crystal, case, functional, remark, dissociation energy at 0 K [eV]
gas-phase dissociation Ru(EtCp)⁻ → Ru + EtCp⁻, -, ωB97M-V//ωB97X-D3(BJ), not checked against measurements; a ground state's spin is unsure; an atom's spin-orbit lowering may be too small, 1.99
loss of Cl⁺ from gas-phase SbClBr⁺ leaving neutral SbBr, -, ωB97M-V//ωB97X-D3(BJ), not checked against measurements, 7.94
gas-phase dissociation RhCp(N2)⁻ → RhCp⁻ + N2, -, ωB97M-V//ωB97X-D3(BJ), not checked against measurements, 1.17
gas-phase dissociation Nb(NtBu)F3⁺ → Nb(NtBu)F2 + F⁺, -, ωB97M-V//ωB97X-D3(BJ), not checked against measurements, 14.19
gas-phase dissociation TiCpBr2⁻ → TiCpBr⁻ + Br, -, ωB97M-V//ωB97X-D3(BJ), not checked against measurements; a ground state's spin is unsure, 4.81
I atom loss from gas-phase SnCl2I⁻ to give SnCl2⁻, -, ωB97M-V//ωB97X-D3(BJ), not checked against measurements, 3.11
gas-phase fragmentation [Si(SiH3)3]⁺ → [Si(SiH3)2]⁺ + SiH3, -, ωB97M-V//ωB97X-D3(BJ), not checked against measurements, 3.26
gas-phase fragmentation of the rearranged ZrH4⁺ cation to H⁺ and neutral ZrH3, -, ωB97M-V//ωB97X-D3(BJ), not checked against measurements, 8.28
the gas-phase dissociation InMe(OH2)⁺ → In(OH2) + CH3⁺, -, ωB97M-V//ωB97X-D3(BJ), not checked against measurements, 5.27
gas-phase dissociation ZnH(OMe)⁺ → ZnH + OCH3⁺ (rearranged), -, ωB97M-V//ωB97X-D3(BJ), not checked against measurements, 1.52
gas-phase dissociation CMe4⁺ → tBu⁺ + CH3, parent molecule: neopentane, ωB97M-V//ωB97X-D3(BJ), not checked against measurements, 0.35
the gas-phase dissociation ZrOI2⁺ → ZrOI + I⁺, -, ωB97M-V//ωB97X-D3(BJ), "not checked against measurements; includes a large, rough spin-orbit shift", 4.69
gas-phase reaction MoBr2(CO)4⁻ → MoBr2(CO)3⁻ + CO, -, ωB97M-V//ωB97X-D3(BJ), not checked against measurements, 0.97
O atom loss from gas-phase ReO2Cl2⁻ to give ReOCl2⁻, -, ωB97M-V//ωB97X-D3(BJ), not checked against measurements, 6.49
gas-phase dissociation GeCl4(NMe3)⁺ (in loosely held pieces) → GeCl4⁺ + NMe3, -, ωB97M-V//ωB97X-D3(BJ), not checked against measurements, 3.93
gas-phase dissociation MoCp(allyl)(CO)2⁻ (rearranged) → MoCp(CO)2 + allyl⁻, -, ωB97M-V//ωB97X-D3(BJ), not checked against measurements, 3.13
loss of I⁻ from gaseous CFBrI⁻ to give CFBr, -, ωB97M-V//ωB97X-D3(BJ), not checked against measurements, 0.66
loss of Cl⁺ from gas-phase SnClBr2⁺ leaving neutral SnBr2, -, ωB97M-V//ωB97X-D3(BJ), not checked against measurements, 6.56
the gas-phase dissociation Ru(CO)2(NH3)⁻ → Ru(CO)(NH3)⁻ + CO, -, ωB97M-V//ωB97X-D3(BJ), not checked against measurements, 1.59
gas-phase dissociation Ta(NtBu)(NMe2)3⁻ → Ta(NMe2)3 + NtBu⁻, -, ωB97M-V//ωB97X-D3(BJ), not checked against measurements; the ion is at best metastable, 5.54
the gas-phase dissociation C6H5I⁺ → C6H4I (SMILES Ic1[c]cccc1) + H⁺, parent molecule: iodobenzene, ωB97M-V//ωB97X-D3(BJ), not checked against measurements, 9.66
loss of F⁺ from gas-phase WF2(NH2)⁺ leaving neutral WF(NH2), -, ωB97M-V//ωB97X-D3(BJ), not checked against measurements; a ground state's spin is unsure, 15.27
the gas-phase dissociation GeH2FCl⁻ → GeH2F⁻ + Cl, -, ωB97M-V//ωB97X-D3(BJ), not checked against measurements, 2.77
gas-phase dissociation SiMe2F(NHSiMe3)⁺ → SiMe2(NHSiMe3) + F⁺, -, ωB97M-V//ωB97X-D3(BJ), not checked against measurements, 15.85